r2SCAN run on ordered Si0.5Ge2.5N4 [Pm], (001) biaxial strain, ε = -0.75% (remark: doubtful) finished: harmonic average of the effective mass of holes over crystal directions = 4.540 mₑ
PBE run on Al5C3N [P63mc] finished: harmonic average of the effective mass of holes over crystal directions = 0.905 mₑ
PBEsol run on Na2SbNbO6 [R-3] (remark: doubtful) finished: harmonic average of the effective mass of holes over crystal directions = 2.548 mₑ
PBE+U run on ordered Ge0.25Sn0.75O2 [Pmmm] finished: harmonic average of the effective mass of holes over crystal directions = 1.582 mₑ
PBEsol run on wurtzite CdS [P63mc] finished: harmonic average of the effective mass of holes over crystal directions = 0.306 mₑ, arithmetic mean of the Voigt and Reuss shear moduli = 16.74 GPa, Young's modulus E in the Hill approximation = 46.07 GPa, C11 = 85.82 GPa, C12 = 53.49 GPa [lab value: hole mass 0.8 m_e (wurtzite), shear modulus 15 GPa, Young's modulus 45 GPa, C11 84.32 GPa (hexagonal, single crystal), C12 58.1 GPa (hexagonal, single crystal)]
r2SCAN run on zincblende cadmium telluride [F-43m] finished: harmonic average of the effective mass of holes over crystal directions = 0.206 mₑ, melting point = 1299 K [lab value: hole mass 0.63 m_e (zincblende, 300 K), melting point 1370 K]
vdW-DF-C09 run on MgZn2O3 [P3m1], +1.5% biaxial strain in the (0001) plane finished: harmonic average of the effective mass of holes over crystal directions = 0.824 mₑ
PBEsol run on K4AlTaCl12 (potassium aluminum tantalum chloride) [R-3m], (10-10) biaxial strain, ε = +0.8% finished: harmonic average of the effective mass of holes over crystal directions = 2.053 mₑ, strain energy per atom = -0.288 meV per atom, average in-plane stress (tensile positive) = 0.149 GPa
r2SCAN run on zinc tetraphosphide [P21/c] (remark: doubtful: the gap is so narrow that the bands may be inverted) finished: harmonic average of the effective mass of holes over crystal directions = 0.206 mₑ
PBE run on Cd2AlIn3O8 (cadmium aluminum indium oxide) [R-3m], (0001) biaxial strain, ε = +2.4% (remark: doubtful) finished: harmonic average of the effective mass of holes over crystal directions = 1.738 mₑ, strain energy per atom = 11.48 meV per atom
PBE+D3(BJ) run on ordered Hf0.5Zr0.5S2 [P-3m1], uniaxially strained by -2.4% along [1-100] finished: harmonic average of the effective mass of holes over crystal directions = 0.569 mₑ, strain energy per atom = 5.501 meV per atom, uniaxial stress σ (positive in tension) = -3.322 GPa
SCAN run on ZrNbNO3 [P21] finished: harmonic average of the effective mass of holes over crystal directions = 1.796 mₑ